compound, case, method, remark, result
"La2O3(0001) (hexagonal, hydroxylated, 10.0 OH/nm²)", "reaction Ru(tmm)(CO)3 → Ru(tmm)(CO)2* + CO (Ru(tmm)(CO)3 = tricarbonyl(trimethylenemethane)ruthenium), lateral cell area 1.20 nm², under 10 Pa of gas", transition-state theory on r²SCAN+rVV10, "this method missed its lab check on sticking probabilities; a lower path may exist; includes a rearrangement of the surface; other bonds change too; the slab has a lower form; the surface has many forms, and lower ones may exist; with estimated vibrations", log10 of the prefactor of the reaction from the adsorbed state in s⁻¹ at 250 °C 11.9; log10(k/s⁻¹) from the adsorbed state at 250 °C -2.9
pristine Cu(111), "trihydrido(trimethylamine)aluminium adsorbed on a full inhibitor layer of butanethiol (bound by BuSH → C4H9S* + ½ H2; 6.1 per nm²), less one molecule per cell,, supercell area of 1.48 nm²", transition-state theory on r²SCAN+rVV10, not checked against measurements; it binds more strongly between the inhibitors; rates may be too high at low temperature; with estimated vibrations, log10 of the rate coefficient for molecular desorption in s⁻¹ at 150 °C 12.9
"hydroxylated m-ZrO2(-111), bridging OH coverage 4.5 nm⁻²", "reaction Mo(cht)(CO)3 → Mo(cht)(CO)2* + CO (Mo(cht)(CO)3 = tricarbonyl(cycloheptatriene)molybdenum), lateral cell area 1.33 nm², under 10 Pa of gas", transition-state theory on optB88-vdW//r²SCAN+rVV10, "r2SCAN+rVV10 missed its lab check on sticking probabilities; a lower, reacted state exists; includes a rearrangement of the surface; the saddle may be that of another motion; with estimated vibrations", "log10(net TOF / s⁻¹) at 150 °C, without competing reactions -11.8; log10(net TOF / s⁻¹) at 250 °C, without competing reactions -9.9; log10(net TOF / s⁻¹) at 350 °C, without competing reactions -8.6; log10(net TOF / s⁻¹) at 450 °C, without competing reactions -7.7"
a-HfO2 with a surface OH coverage of 6.7 per nm², "reaction HfCl4 → HfCl3* + Cl* at a full inhibitor layer of 1,2,4-triazole (bound by triazole + OH* → C2H2N3* + H2O; 4.2 per nm²), lateral cell area 1.19 nm², under 10 Pa of gas", transition-state theory on optB88-vdW//r²SCAN+rVV10, "not checked against measurements; one patch of a glass that a learned potential made; the product can fall back, so it assumes a further step that takes 1 s; with estimated vibrations", "log10(net TOF / s⁻¹) at 150 °C, without competing reactions -16.7; log10(net TOF / s⁻¹) at 250 °C, without competing reactions -13.8; log10(net TOF / s⁻¹) at 350 °C, without competing reactions -13.6"
a-Ta2O5 with a surface OH coverage of 4.7 per nm², "reaction MoCl5 → MoCl4* + Cl* at a full inhibitor layer of (dimethylamino)trimethylsilane (bound by SiMe3(NMe2) + H* → SiC3H9* + C2H7N; 3.9 per nm²), less one molecule per cell,, lateral cell area 1.27 nm², under 10 Pa of gas", transition-state theory on HSE06-D3(BJ)//r²SCAN+rVV10, "not checked against measurements; a higher saddle may lie on the way; a product has no bond to the surface, and might desorb; an unconfirmed saddle; one patch of a glass that a learned potential made; the slab has a lower form; with estimated vibrations", "decadic logarithm of the reverse reaction rate constant, k in s⁻¹, at 400 °C 3.2"
"SiO2(101) (α-cristobalite, 4.9 single SiOH/nm²)", "reaction O-H* + RuCp2 → O-Ru(C5H5)* + CpH (RuCp2 = bis(cyclopentadienyl)ruthenium), lateral cell area 1.63 nm², under 10 Pa of gas", transition-state theory on r²SCAN+rVV10, not checked against measurements, "Arrhenius-form activation energy for release of the gaseous product from the surface at 250 °C 1.75 eV; lg(A/s⁻¹), desorption of the gaseous product, T = 250 °C 18.6; 250 °C desorption rate constant of the gaseous product, as log10(k/s⁻¹) 1.8"
amorphous Si3N4 with 4.3 NH2 and 4.3 NH per nm², "reaction [C8H18O3P]* + Ru(tmm)(CO)3 → [C8H18O3P]Ru(tmm)(CO)2* + CO (Ru(tmm)(CO)3 = tricarbonyl(trimethylenemethane)ruthenium) at a full inhibitor layer of octylphosphonic acid (bound by OctPO3H2 + NH2* → PC8H18O3* + NH3; 4.3 per nm²), less one molecule per cell,, 1.16 nm² cell", rev-vdW-DF2//r²SCAN+rVV10, "not checked against measurements; a lower path may exist; a structure isn't fully relaxed; energies may be too low, as the slab itself rearranged; from a constrained structure, not a true saddle; its edge-sharing tetrahedra may be unusually reactive; one patch of a glass that a learned potential made; the reference layer relaxed to a lower form; the slab has a lower form", apparent barrier (transition state vs. separated reactants) 4.69 eV; reaction barrier from the adsorbed state 5.33 eV
pristine Ru(0001), "reaction C4H7O2* + H2O → nPrCOOH + OH* at a full inhibitor layer of butanoic acid (bound by nPrCOOH → C4H7O2* + ½ H2; 6.3 per nm²), supercell area of 1.57 nm²", RPBE//r²SCAN+rVV10, r2SCAN+rVV10 missed its lab check on layers' densities and losses; the saddle may be that of another motion, apparent barrier (transition state vs. separated reactants) 1.26 eV
"model native oxide of W: a-WO3, 4.1 OH nm⁻²", "H2O adsorbed on a full inhibitor layer of butylphosphonic acid (bound by BuPO3H2 + OH* → PC4H10O3* + H2O; 1.4 per nm²), supercell area of 1.46 nm²", HSE06-D3(BJ)//r²SCAN+rVV10, r2SCAN+rVV10 missed its lab check on layers' densities and losses; one patch of a glass that a learned potential made, E_ads of the molecule (negative = bound) -0.60 eV
"amorphous MoO3, OH coverage 4.1 nm⁻² (native MoOx model)", "reaction C2H3O2* + H2 → AcOH + H* at a full inhibitor layer of acetic acid (bound by AcOH + OH* → C2H3O2* + H2O; 4.1 per nm²), lateral cell area 1.46 nm², under 10 Pa of gas", transition-state theory on rev-vdW-DF2//r²SCAN+rVV10, "r2SCAN+rVV10 missed its lab check on layers' densities and losses; an upper limit; from a constrained structure, not a true saddle; one patch of a glass that a learned potential made; the loss may only thin the layer; the reference surface relaxed to a lower form; with estimated vibrations", "log10(net TOF / s⁻¹) at 150 °C, without competing reactions -13.7; log10(net TOF / s⁻¹) at 250 °C, without competing reactions -10.3; log10(net TOF / s⁻¹) at 350 °C, without competing reactions -8.0; log10(net TOF / s⁻¹) at 450 °C, without competing reactions -6.3"
"bare WC(0001), ending in W", "reaction HfCl4 → HfCl3* + Cl* at a full inhibitor layer of aniline (bound by aniline → C6H6N* + ½ H2; 3.4 per nm²), 0.88 nm² cell, gas at 10 Pa", transition-state theory on rev-vdW-DF2//r²SCAN+rVV10, "not checked against measurements; the inhibitors move aside, over an unknown barrier; the layer has a lower form; with estimated vibrations", "log10(net TOF / s⁻¹) at 150 °C, without competing reactions -6.0; log10(net TOF / s⁻¹) at 250 °C, without competing reactions -5.0; log10(net TOF / s⁻¹) at 350 °C, without competing reactions -4.3"
clean TiN(100), "reaction [C4H9S]* + RuCpEt(CO)2 → [C4H9S]Ru(C5H5)Et(CO)* + CO (RuCpEt(CO)2 = dicarbonyl(cyclopentadienyl)(ethyl)ruthenium) at a full inhibitor layer of butanethiol (bound by BuSH → C4H9S* + ½ H2; 5.6 per nm²), less one molecule per cell,, lateral cell area 1.78 nm², under 10 Pa of gas", transition-state theory on rev-vdW-DF2//r²SCAN+rVV10, "not checked against measurements; a higher saddle may lie on the way; from a constrained structure, not a true saddle; its electronic state is in doubt; other bonds change too; the reference layer relaxed to a lower form; with estimated vibrations", "decadic logarithm of the reverse reaction rate constant, k in s⁻¹, at 250 °C 3.2"
pristine Mo(110), "reaction [C5H13O2Si]* + Mo(CO)6 → [C5H13O2Si]Mo(CO)5* + CO at a full inhibitor layer of trimethoxy(propyl)silane (bound by Si(nPr)(OMe)3 → SiC5H13O2* + CH2O* + ½ H2; 2.0 per nm²), lateral cell area 1.54 nm², under 10 Pa of gas", transition-state theory on r²SCAN+rVV10, "not checked against measurements; from a constrained structure, not a true saddle; the top may be a constrained point on the way into the layer; with estimated vibrations", "log10(net TOF / s⁻¹) at 150 °C, without competing reactions -5.1; log10(net TOF / s⁻¹) at 250 °C, without competing reactions -4.9"
"bare NiSi(010), in the setting Pnma, whose b is the shortest axis", "MoO2Cl2 adsorbed on a full inhibitor layer of aniline (bound by aniline → C6H6N* + H*; 2.7 per nm²), less one molecule per cell,, 1.13 nm² cell", r²SCAN+rVV10, not checked against measurements; the slab has a lower form, E_ads of the molecule (negative = bound) -2.96 eV
"SiC (4H polytype, (0001) surface, one H bound to each top Si)", "reaction Si-H* + Ru(tmm)(CO)3 → Si-Ru(CO)3(tmm·H)* (Ru(tmm)(CO)3 = tricarbonyl(trimethylenemethane)ruthenium), lateral cell area 0.98 nm², under 10 Pa of gas", transition-state theory on rev-vdW-DF2//r²SCAN+rVV10, "this method missed its lab check on sticking probabilities; on the hexagonally stacked one of this polytype's two terraces; the product can fall back, so it assumes a further step that takes 1 s; with estimated vibrations", "log10(net TOF / s⁻¹) at 150 °C, without competing reactions -21.8; log10(net TOF / s⁻¹) at 250 °C, without competing reactions -17.7; log10(net TOF / s⁻¹) at 350 °C, without competing reactions -15.0; log10(net TOF / s⁻¹) at 450 °C, without competing reactions -14.2"
bare W(110), "tris(tert-butoxy)(hydroxy)silane adsorbed on a full inhibitor layer of (dimethylamino)trimethylsilane (bound by SiMe3(NMe2) → SiC5H14N* + ½ H2; 2.0 per nm²), 1.48 nm² cell", optB88-vdW//r²SCAN+rVV10, not checked against measurements, E_ads of the molecule (negative = bound) -1.13 eV